Computed values

We ran HSE06 on orthorhombic Rb$_2$CoFeS$_4$ (space group Fddd, #70) and found that its computed least direct gap is 1.83 eV.
We ran r2SCAN on hexagonal La$_5$Sn$_3$C (space group P6$_3$/mcm, #193) and found that its plasma frequency is 1.14 eV, its rms Fermi velocity is 1.45 ×10⁵ m/s, its resistivity times mean free path is 61.0 ×10⁻¹⁶ Ω m², its lowest plasma frequency is 0.83 eV, its highest plasma frequency is 1.60 eV and its resistivity times mean free path along best axis is 33.0 ×10⁻¹⁶ Ω m².
When orthorhombic LaNbRh$_2$Sb$_2$ (space group Pmn2$_1$, #31) is calculated with r2SCAN + SOC, the valence spin splitting is 48 meV and the conduction spin splitting is 0.00 meV.
When tetragonal Sr$_2$SbCl (space group I4$_1$/amd, #141) is calculated with r2SCAN, the r2SCAN gap without the coupling is 1.08 eV.
When Cs7Co4F15 (space group P21/c) is calculated with HSE06, the computed least direct gap is 4.96 eV.
We ran r2SCAN on orthorhombic NaCd$_2$ScF$_8$ (space group Cmmm, #65) and found that its hole mass (along c) is 1.6 m_e and its hole mass (along a) is 19 m_e.
We ran HSE06 on monoclinic Sr$_4$TiMo$_3$O$_{12}$ (space group P2/m, #10) and found that its sizes of the largest moments within atomic spheres (Mo) is 0.97 μB.
We ran r2SCAN+rVV10 on Ba6Sb2PN (space group P21/c) and found that its mean Bader basin volume (Ba) is 31.4 Å³, its mean Bader basin volume (Sb) is 62.7 Å³, its mean Bader basin volume (P) is 39.9 Å³ and its mean Bader basin volume (N) is 21.5 Å³.